When the metal atom (of those within 4 Å) whose 1s level changes most at an O vacancy (charge +2) in amorphous In-Ga-Zn oxide (In:Ga:Zn = 1:1:2) is calculated with r2SCAN ΔSCF (remark: not checked against measurements; a learned potential made the glass; some sites include a lasting rearrangement of the glass), the site-to-site variation (1σ) in the Zn 2p core-level shift across the 9 sites where the atom in question is Zn is 0.15 eV.